Li-Pt-In compound Li2PtIn in F-43m, cubic by r2SCAN meta-GGA -> average volume per atom 15.9 Å3/atom